Calculated properties

Crystal, Symmetry, Case, Method, Remark, Result
HfAu3, "Pmmn, No. 59", with the a axis shorter than b, r2SCAN + Boltzmann transport, this method missed its lab check, "electron-phonon resistivity at 673 K along [100] 50.5 μΩ cm; electrical resistivity due to phonon scattering at 673 K, current along b 33.2 μΩ cm; phonon-limited electrical resistivity along c at 673 K 76.4 μΩ cm; direction-averaged phonon-limited resistivity at 673 K 47.6 μΩ cm"
LiIr3, "Imm2, No. 44", -, RPBE + Boltzmann transport, the same calculation in r2SCAN missed its lab check, "electron-phonon resistivity at 673 K along [100] 24.7 μΩ cm; electrical resistivity due to phonon scattering at 673 K, current along b 63.8 μΩ cm; phonon-limited electrical resistivity along c at 673 K 46.0 μΩ cm; direction-averaged phonon-limited resistivity at 673 K 38.5 μΩ cm"
TiRuP, P-62m, -, RPBE + Boltzmann transport, the same calculation in r2SCAN missed its lab check; the phonons aren't converged; the lattice has imaginary phonons at 295 K in one or more functionals; the mean free path is too short for Boltzmann transport to be reliable, electron-phonon resistivity at 673 K along [100] 948 μΩ cm; phonon-limited electrical resistivity along c at 673 K 271 μΩ cm; direction-averaged phonon-limited resistivity at 673 K 517 μΩ cm
LiRh3, "Imm2, No. 44", -, r2SCAN+SOC + Boltzmann transport, the same calculation in r2SCAN missed its lab check, "electron-phonon resistivity at 673 K along [100] 18.0 μΩ cm; electrical resistivity due to phonon scattering at 673 K, current along b 47.3 μΩ cm; phonon-limited electrical resistivity along c at 673 K 29.5 μΩ cm; direction-averaged phonon-limited resistivity at 673 K 27.1 μΩ cm"